Calculated properties

[DFT-HSE06] one C atom replacing Si in the vicinity of the SiO2/4H-SiC(1-100) interface, 1.3 Å into the 4H-SiC from interface 2, at a site bonded to 3 C + 1 O, Fermi level at the VBM of 4H-SiC, against graphite and Si (remark: one site in one model; includes a wider rearrangement of the stack; its rebonding leaves an atom further out short of a bond; not checked against measurements): formation energy of the +2 charge state = 5.95 eV
[DFT-HSE06] Al vacancy near the interface of pseudomorphic Al0.5Ga0.5N on GaN(0001), 6.0 Å into the Al0.5Ga0.5N from interface 2, the N face, (000-1), of GaN against Al0.5Ga0.5N, at a site bonded to 4 N, Fermi level at the VBM of GaN, against fcc Al (remark: one site in one model; a hybrid's energy for a metal is a doubtful reference; not checked against measurements): formation energy of the 0 charge state = 9.68 eV, formation energy of the -1 charge state = 10.88 eV, formation energy of the -2 charge state = 12.51 eV, formation energy of the -3 charge state = 14.41 eV
[DFT-r2SCAN] O_i near the a-Al2O3/a-In3GaZn2O8 interface, 6.2 Å into the amorphous In3GaZn2O8 from interface 2, bonded to 1 In + 2 O at charge +2, bonded to 2 In + 1 Zn at charge -2, Fermi level at the VBM of amorphous In3GaZn2O8, against O2 molecules (remark: one site in one model; the defect moves or rebonds away from this site; not converged with the cell's size; its depth differs with its charge; not checked against measurements): formation energy of the -2 charge state = 1.91 eV
[r2SCAN+rVV10//rev-vdW-DF2] CH2CHCH2* on Ir(100) (remark: the same calculation in rev-vdW-DF2 missed its lab check): formation energy relative to CH4(g) and H2(g) = 1.33 eV
[r2SCAN+rVV10//rev-vdW-DF2] Al(CH3)2 on Al/Ni-terminated NiAl(110) with 22.4 preadsorbed Ni atoms per nm², 0.94 nm² of surface per periodic cell (remark: the same calculation in rev-vdW-DF2 missed its lab check on clean surfaces; may include the slab's own magnetism; an adsorbed state may be short-lived): E_form (ref. Al(s), CH4(g), H2(g)) = -0.71 eV, change in adsorption energy relative to the clean surface (positive = weaker binding) = -0.88 eV
[DFT-r2SCAN] H_i near the a-La2O3/a-SiO2 interface, a-La2O3, 2.8 Å from interface 1, neighbours 1 La + 1 O at q = +1, 4 La at q = -1, EF = VBM of a-La2O3, μ from the H2 molecule (remark: one site in one model; not checked against measurements): formation energy of the +1 charge state = -2.36 eV
[DFT-HSE06] interstitial H near the interface of SiO2 on relaxed Si0.25Ge0.75(001), 8.6 Å into the Si0.25Ge0.75 from interface 1, bonded to 1 Ge + 1 Si at charge +1, bonded to 1 Si at charge -1, Fermi level at the VBM of Si0.25Ge0.75, against H2 molecules (remark: one site in one model; not checked against measurements): formation energy of the +1 charge state = 1.15 eV, formation energy of the 0 charge state = 1.74 eV, formation energy of the -1 charge state = 1.85 eV
[HISS] Mg_Hf near the a-HfO2/a-InGaZn4O7 interface, site 0.7 Å deep on the a-HfO2 side of interface 1, coordinated by 5 O, EF = E_VBM(a-InGaZn4O7), μ_Mg and μ_Hf from bulk hcp Mg and hcp Hf (remark: one site in one model; a hybrid's energy for a metal is a doubtful reference; not checked against measurements): formation energy of the +1 charge state = 4.36 eV, formation energy of the 0 charge state = 6.05 eV, formation energy of the -1 charge state = 8.53 eV
[HISS] an O vacancy near the interface of HfO2 on In-terminated InP(001), 3.3 Å into the amorphous HfO2 from interface 1, the upper cation-terminated (001) face of InP against HfO2, at a site bonded to 4 Hf, Fermi level at the VBM of InP, against O2 molecules (remark: one site in one model; not checked against measurements): formation energy of the +1 charge state = 4.23 eV, formation energy of the 0 charge state = 6.44 eV
[HISS] W on Hf's site near the interface of monoclinic HfO2(001) on amorphous SiO2, 1.1 Å into the monoclinic HfO2 from interface 2, at a site bonded to 7 O, Fermi level at the VBM of monoclinic HfO2, against bcc W and hcp Hf (remark: one site in one model; a hybrid's energy for a metal is a doubtful reference; not checked against measurements): formation energy of the +2 charge state = -1.30 eV, formation energy of the +1 charge state = 2.10 eV, formation energy of the 0 charge state = 6.32 eV, formation energy of the -1 charge state = 12.07 eV
[HSE06 (relaxed in HSE06)] Cl_i in a melt-quenched a-InGaZnO4 model, dT/dt = -3 K/ps during the quench, site where the -1 charge state is a chloride anion, Cl coordinated to three Zn atoms at 2.47, 2.59 and 2.83 Å, EF at the conduction band edge, with respect to 1/2 Cl2 (remark: a learned potential made the glass; not checked against measurements; one site in one model; includes a lasting rearrangement of the glass): energy required to form the defect in charge state -1 = -0.73 eV
[DFT-r2SCAN] V_O near the a-SiO2/β-Ga2O3(-201) interface, 5.7 Å into the amorphous SiO2 from interface 1, at a site bonded to 2 Si, Fermi level at the VBM of β-Ga2O3, against O2 molecules (remark: one site in one model; not checked against measurements): formation energy of the +1 charge state = 5.50 eV, formation energy of the 0 charge state = 5.63 eV
[rev-vdW-DF2] Al(dmap)(CH3) adsorbed on Al-terminated Ni2Al3(10-11), dmap: 1-dimethylamino-2-propoxide (remark: this method missed its lab check): ΔE_form, energy zero set by solid Al and CH4, H2O, NH3 and H2 gases = 2.05 eV
[DFT-HSE06] Si_Al near the a-Al2O3/a-SiO2 interface, 1.7 Å into the amorphous Al2O3 from interface 2, at a site bonded to 4 O, Fermi level at the VBM of amorphous Al2O3, against Si and fcc Al (remark: one site in one model; includes a wider rearrangement of the stack; not converged with the cell's size; an unsure charge correction; a hybrid's energy for a metal is a doubtful reference; not checked against measurements): formation energy of the -1 charge state = 6.68 eV
[optB88-vdW//rev-vdW-DF2] atomic Si adsorbed on Si-terminated NiSi2(111) precovered with 15.6 Si per nm², 1.15 nm² of surface per periodic cell (remark: the same calculation in rev-vdW-DF2 missed its lab check on clean surfaces; the surface itself rearranges): formation energy relative to SiH4(g) and H2(g) = 0.64 eV, change in adsorption energy relative to the clean surface (positive = weaker binding) = 0.72 eV
[r2SCAN+rVV10//rev-vdW-DF2] SiH3SiH2SiH2 adsorbed on I-precovered (5.9 nm⁻²) Si-terminated Mo3Si(110), 1.35 nm² of surface per periodic cell (remark: the same calculation in rev-vdW-DF2 missed its lab check on clean surfaces): formation energy relative to SiH4(g) and H2(g) = 0.35 eV